Computed values

crystal & space group & system & theory & result \\
\hline
SrPdPtBi$_{2}$(100) slab & P2$_{1}$/m & Bi termination above SrPdBi & r2SCAN+rVV10 & outward relaxation of surface Bi atoms relative to the slab center 0.03 Å \\
elemental silicon & - & In–Bi complex ($\mathrm{In_{Si}}$–$\mathrm{Bi_{Si}}$) & HSE06 & binding energy of the complex for Fermi level at the valence band maximum (> 0 is attractive) 0.48 eV; binding energy of the complex for Fermi level in the middle of the gap (> 0 is attractive) 0.61 eV; binding energy of the complex for Fermi level at the conduction band minimum (> 0 is attractive) 0.57 eV; binding energy of the complex for neutral pair from neutral constituents (> 0 is attractive) 1.58 eV \\
LaNiO$_{3}$(001) slab & Pnma & 2 O termination above O & r2SCAN & outward relaxation of surface O atoms relative to the slab center -0.30 Å \\
β-gallia & C2/m & W substituting for Ga, Wyckoff 4i, at 0.34 0 0.19 in direct coordinates & r2SCAN with HSE06 band edges & number of unpaired electrons (q = +3) 0.00; number of unpaired electrons (q = +2) 1; number of unpaired electrons (q = +1) 2; number of unpaired electrons (q = 0) 3 \\